With DFT (PBE), we obtain for Zn₂SeTe (P3m1, #156) a harmonic mean of the directional hole effective masses of 0.196 mₑ, an isotropic shear modulus μ (Hill approximation) of 23.44 GPa, an isotropic Young's modulus in the Voigt–Reuss–Hill (VRH) scheme of 60.49 GPa, a stiffness matrix element C11 of 81.09 GPa and a stiffness matrix element C12 of 34.90 GPa.
Calculations on Li₂TaNbO₆ (R3̄, #148) (+4.5% biaxial strain in the (0001) plane, other dimensions held) with DFT (PBEsol) yield a harmonic mean of the directional hole effective masses of 2.345 mₑ, a strain energy of 35.83 meV atom⁻¹ and a mean in-plane stress (negative in compression) of 10.99 GPa.
Calculations on Mg2CdO3 (C2/m) (-0.75% biaxial strain in the (100) plane) with DFT (PBEsol) (remark: doubtful) yield a harmonic mean of the directional hole effective masses of 1.234 mₑ.
Calculations on Na7LiB4O10 (P1) (-1% biaxial strain in the (001) plane) with DFT (PBE) (remark: doubtful) yield a harmonic mean of the directional hole effective masses of 8.634 mₑ.
Calculations on PbSiCTe (R3m, #160) (at 2 GPa) with DFT (r2SCAN) (remark: doubtful: the gap is so narrow that the bands may be inverted) yield a harmonic mean of the directional hole effective masses of 0.519 mₑ.
With DFT (LDA), we obtain for PbLa2TiO6 (R32) (at 6 GPa) a harmonic mean of the directional hole effective masses of 1.957 mₑ.
Calculations on tristrontium tungstate (R3̄, #148) (on the lattice of Ca3WO6) with WC yield a harmonic mean of the directional hole effective masses of 3.073 mₑ.
Calculations on Ga₂InN₃ (P3̄m1, #164) with DFT (PBE) (remark: doubtful: the gap is so narrow that the bands may be inverted) yield a harmonic mean of the directional hole effective masses of 0.632 mₑ.